Within PBEsol, the (101) surface of Ba2RhPdGa (P4/nmm) (8.5 Å film) is found to have a work function of 2.77 eV.
Within rMS-RPBEl, a (110) slab of tetragonal ScFeAl$_2$ (P4/mmm) (d$_{slab}$ = 4.1 Å) is found to have a work function of 3.58 eV.
Within vdW-DF3-opt1, a (110) slab of cubic BaZn (Pm-3m) (d$_{slab}$ = 22.6 Å) is found to have a work function of 2.74 eV.
A (010) slab of orthorhombic ZrSb (Cmcm) (d$_{slab}$ = 10.4 Å) was studied in HISS, where its work function equals 4.67 eV.
Within vdW-DF3-opt2, a (110) slab of cubic ScHfIrCu (F-43m) (d$_{slab}$ = 11.4 Å) is found to have a work function of 4.10 eV.
Within r2SCAN, a (110) slab of cubic MgScRhPd (F-43m) (d$_{slab}$ = 8.9 Å) is found to have a work function of 4.05 eV.
The (11-20) surface of Mg4PtPdGe2 (P-6m2) (4.4 Å film) was studied in HSE06, where its work function equals 3.85 eV.
Within r2SCAN, a (100) slab of orthorhombic Ba$_3$Pd$_2$Ga$_2$ (Immm) (d$_{slab}$ = 8.7 Å) is found to have a work function of 2.59 eV.
Within PBEsol, a (001) slab of monoclinic LaZnGa$_3$ (P2$_1$/m) (d$_{slab}$ = 11.4 Å) is found to have a work function of 4.50 eV.
A (010) slab of orthorhombic Sr$_2$PdAuIn$_4$ (Amm2) (d$_{slab}$ = 11.4 Å) was studied in PBEsol, where its work function equals 3.62 eV.
A (110) slab of orthorhombic Ba$_3$Au (Cmcm) (d$_{slab}$ = 4.2 Å) was studied in TM, where its work function equals 2.38 eV.
Within HSE12, a (11-20) film of ScCu$_4$P$_2$ (film thickness ~8 Å, plane indexed on the ordered lattice) (remark: doubtful: this k-mesh is coarse for a metal) is found to have a work function of 4.08 eV.
Within r2SCAN, the (100) surface of PuCu2Si2 (I4/mmm) (7.9 Å film) (remark: not the ground state; doubtful: the cell isn't fully relaxed) is found to have a work function of 4.02 eV.
A (100) film of Mg$_4$CuZn (≈13 Å thick, Mg → In substitution at the outermost Mg sites) was studied in PBEsol+D3(BJ), where its work function equals 4.19 eV.
A (110) slab of tetragonal MgLaSi$_2$ (I4$_1$/amd) (d$_{slab}$ = 6.0 Å) was studied in HSE06, where its work function equals 3.46 eV.
Ni substituting for Pd in a sheet of FePd2O6 (1 in 8) was studied in r2SCAN+rVV10 (remark: doubtful: the cells may be in different spin or electronic states, so their differences needn't come from the stated change), where its work function equals 7.18 eV.